At the PBEsol ΔSCF on HSE06 geometries level, an O atom (bonded to 2 Si at 1.62 to 1.64 Å with an angle of 132°; 3.1 Å from the defect's centre; 2.9 Å into the amorphous SiO2 from the interface) at an O vacancy (charge 0; 0.2 Å into the Si0.75Ge0.25 from the interface) in a stack of SiO2 on Si0.75Ge0.25(001) strained to Si (remark: atoms' shifts narrowly missed their lab check; one small model of the interface; the alloy is an ordered stand-in) shows a core-level O 1s binding-energy shift (relative to the same atom without the defect) of 0.03 eV, an initial-state part of the O 1s shift (relative to the same atom without the defect) of 0.10 eV and a final-state (screening) part of the O 1s shift (relative to the same atom without the defect) of -0.07 eV.

According to r²SCAN ΔSCF on r²SCAN+rVV10 geometries, a surface W atom (bonded to 10 W, and to N of the adsorbate; level with the adsorbate-free surface's top heavy atom) beside reacted NF3 (split into N (on W) and 3 × F (on W)) on clean W(110) surface (coverage 0.88 per nm²) (remark: its lab check passed, but had no case like this; other products may be lower) has a core-level W 4f7/2 binding energy (from the Fermi level, calibrated to one measured line) of 31.31 eV, a core-level W 4f7/2 binding-energy shift (relative to the substrate's own line) of -0.08 eV, an initial-state part of the W 4f7/2 shift (relative to the substrate's own line) of 0.05 eV and a final-state (screening) part of the W 4f7/2 shift (relative to the substrate's own line) of -0.13 eV.